Calculated properties

Ruddlesden-Popper Sr5Ti4O13 with Sr-site Pb substitution (x = 4/2 per formula unit), lowest arrangement found, stress-free, space group P-1, the ideal Ruddlesden-Popper cell's axes a ≤ b, single domain at 0 K and fixed strain by r2SCAN+rVV10 with PBEsol's Born charges and ε∞ (remark: this method missed its lab check) -> average static dielectric constant 129, static ε_r (E ∥ a) 212, b-axis static dielectric constant 50.2, static permittivity parallel to the c axis 123
t-phase Hf0.5Zr0.5O2 (space group P42/nmc) with 12.5 cation% Ti, clamped to the polar phase's (001) plane at -2% biaxial strain, in its own lowest orientation, one quasi-random Hf14Zr14Ti4O64 cell by r2SCAN+rVV10 (remark: this method missed its lab check; the tetragonal cell is distorted, and is tetragonal only on average) -> mean strain-clamped static permittivity, electronic plus ionic 34.1, zero-frequency relative permittivity along the film normal at constant strain, with the tetrad axis parallel to the normal 19.7, lowest principal static dielectric constant at constant strain 19.5, intermediate principal value of the clamped static dielectric tensor 34.7, largest principal static relative permittivity ε^S 48.0
perovskite SrHfO3 with 2 Er for Hf and 1 O vacancy in 8 formula units, lowest arrangement found, stress-free, space group Pm, pseudocubic axes a ≤ b ≤ c, single domain at 0 K and fixed strain by PBEsol (remark: the same calculation in r2SCAN+rVV10 missed its lab check) -> average static dielectric constant 28.3, static ε_r (E ∥ a) 33.3, b-axis static dielectric constant 25.5, static permittivity parallel to the c axis 26.0
Sc-doped tetragonal (P42/nmc) Hf0.75Zr0.25O2 with Sc on 12.5% of cation sites and compensating vacancies on 3.12% of O sites, stress-free, one quasi-random Hf21Zr7Sc4O62 cell by r2SCAN+rVV10 (remark: this method missed its lab check) -> mean strain-clamped static permittivity, electronic plus ionic 37.0, lowest principal static dielectric constant at constant strain 24.7, intermediate principal value of the clamped static dielectric tensor 38.8, largest principal static relative permittivity ε^S 47.5
polar orthorhombic (Pca21) HfO2 with C on 3.12% of the anion sites and compensating vacancies on 3.12% of the O sites, stress-free, Hf32C2O60 cell by LDA -> mean strain-clamped static permittivity, electronic plus ionic 22.9, clamped static relative permittivity along a (long axis) 20.0, ε_22^S (static) 25.1, clamped static relative permittivity along the polar axis c 23.6
monoclinic (P21/c) HfO2 with Y on 12.5% of the cation sites, Ge on 6.25% of the cation sites and compensating vacancies on 3.12% of the O sites, stress-free, one quasi-random Hf26Y4Ge2O62 cell by r2SCAN+rVV10 -> mean strain-clamped static permittivity, electronic plus ionic 16.8, lowest principal static dielectric constant at constant strain 14.4, intermediate principal value of the clamped static dielectric tensor 17.4, largest principal static relative permittivity ε^S 18.6
C-substituted o-Hf0.5Zr0.5O2 (Pca2₁, polar) with C on 1.56% of anion sites and compensating vacancies on 1.56% of O sites, stress-free, one quasi-random Hf16Zr16CO62 cell by r²SCAN -> mean strain-clamped static permittivity, electronic plus ionic 25.4, clamped static relative permittivity along a (long axis) 20.6, ε_22^S (static) 27.7, clamped static relative permittivity along the polar axis c 27.9
8-formula-unit BaTiO3 perovskite supercell with 4 La substituted for Ba and 4 Sc for Ti, one quasi-random cell, stress-free, space group Cc, pseudocubic axes a ≤ b ≤ c, single domain at 0 K and fixed strain by r2SCAN+rVV10 with PBEsol's Born charges and ε∞ (remark: this method missed its lab check; the cell is polar, so this may be a frozen ferroelectric's response) -> average static dielectric constant 49.4, static ε_r (E ∥ a) 50.9, b-axis static dielectric constant 50.9, static permittivity parallel to the c axis 46.3
rock-salt ZnO supercell with 4 of its 16 Zn atoms replaced by Be, one quasi-random cell, stress-free, space group P1, pseudocubic axes a ≤ b ≤ c, single domain at 0 K and fixed strain by r2SCAN+rVV10 with PBEsol's Born charges and ε∞ (remark: this method missed its lab check; the rock-salt cell is probably only metastable; the rock-salt cell is far from its ideal form; functionals give different forms of the rock-salt cell) -> average static dielectric constant 24.5, static ε_r (E ∥ a) 16.0, b-axis static dielectric constant 22.7, static permittivity parallel to the c axis 34.8
La-Mo co-doped m-ZrO2 (P21/c), 12.5 cat% La and 6.25 cat% Mo, stress-free, one quasi-random Zr26La4Mo2O64 cell by LDA (remark: the monoclinic phase is strongly distorted) -> mean strain-clamped static permittivity, electronic plus ionic 26.1, lowest principal static dielectric constant at constant strain 20.4, intermediate principal value of the clamped static dielectric tensor 26.9, largest principal static relative permittivity ε^S 31.1
polar orthorhombic (Pca21) Hf0.25Zr0.75O2 with Ba on 3.12% of the cation sites and compensating vacancies on 1.56% of the O sites, stress-free, one quasi-random Zr24Hf7BaO63 cell by LDA -> mean strain-clamped static permittivity, electronic plus ionic 24.1, clamped static relative permittivity along a (long axis) 21.2, ε_22^S (static) 25.5, clamped static relative permittivity along the polar axis c 25.6
Ho-doped tetragonal (P42/nmc) HfO2 with Ho on 18.8% of cation sites and compensating vacancies on 4.69% of O sites, stress-free, one quasi-random Hf26Ho6O61 cell by r²SCAN (remark: the same calculation in r2SCAN+rVV10 missed its lab check; the tetragonal cell is distorted, and is tetragonal only on average; linear only in small fields; nearer to cubic than to tetragonal) -> mean strain-clamped static permittivity, electronic plus ionic 29.2, lowest principal static dielectric constant at constant strain 26.0, intermediate principal value of the clamped static dielectric tensor 27.0, largest principal static relative permittivity ε^S 34.5
perovskite CaTiO3:Ce (1 Ce_Ti per 8 f.u.), stress-free, space group P1, pseudocubic axes a ≤ b ≤ c, single domain at 0 K and fixed strain by r2SCAN+rVV10 with PBEsol's Born charges and ε∞ (remark: this method missed its lab check; the cell is polar, so this may be a frozen ferroelectric's response; r2SCAN+rVV10 overestimates undoped CaTiO3's permittivity) -> average static dielectric constant 63.7, static ε_r (E ∥ a) 68.1, b-axis static dielectric constant 63.5, static permittivity parallel to the c axis 59.4
(111)-stacked superlattice of perovskite-structured BaTiO3 and CaTiO3, 3 and 1 cation planes in turn, stress-free, space group P1, pseudocubic axes a ≤ b ≤ c, single domain at 0 K and fixed strain by r2SCAN+rVV10 with PBEsol's Born charges and ε∞ (remark: this method missed its lab check; the cell is polar, so this may be a frozen ferroelectric's response) -> average static dielectric constant 188, out-of-plane static dielectric constant 183, static ε_r (E ∥ a) 356, b-axis static dielectric constant 180, static permittivity parallel to the c axis 27.1
8-formula-unit perovskite BaTiO3 cell containing 1 Mg and 1 W in place of Ti atoms, lowest arrangement found, stress-free, space group Cm, pseudocubic axes a ≤ b ≤ c, single domain at 0 K and fixed strain by LDA (remark: the same calculation in r2SCAN+rVV10 missed its lab check; the cell is polar, so this may be a frozen ferroelectric's response) -> average static dielectric constant 99.9, static ε_r (E ∥ a) 119, b-axis static dielectric constant 119, static permittivity parallel to the c axis 61.5
Ba-W co-doped m-HfO2 (P21/c), 3.12 cat% Ba and 3.12 cat% W, stress-free, one quasi-random Hf30BaWO64 cell by PBEsol -> mean strain-clamped static permittivity, electronic plus ionic 19.7, lowest principal static dielectric constant at constant strain 16.0, intermediate principal value of the clamped static dielectric tensor 20.5, largest principal static relative permittivity ε^S 22.5
polar orthorhombic (Pca21) HfO2 with Lu on 6.25% of the cation sites and compensating vacancies on 1.56% of the O sites, (111) film at 0% biaxial strain, one quasi-random Hf30Lu2O63 cell by r2SCAN+rVV10 (remark: not checked against measurements) -> mean strain-clamped static permittivity, electronic plus ionic 20.7, static relative permittivity ε_r along the film normal at constant strain 20.5, mean optical dielectric constant 4.67, clamped static relative permittivity along a (long axis) 18.5, ε_22^S (static) 22.1, clamped static relative permittivity along the polar axis c 21.6
Gd,Ge-codoped polar orthorhombic (Pca2_1) Hf0.5Zr0.5O2 with Gd on 6.25% and Ge on 3.12% of the cation sites and compensating vacancies on 1.56% of the O sites, stress-free, one quasi-random Zr15Hf14Gd2GeO63 cell by PBEsol -> mean strain-clamped static permittivity, electronic plus ionic 26.2, clamped static relative permittivity along a (long axis) 22.0, ε_22^S (static) 27.6, clamped static relative permittivity along the polar axis c 29.0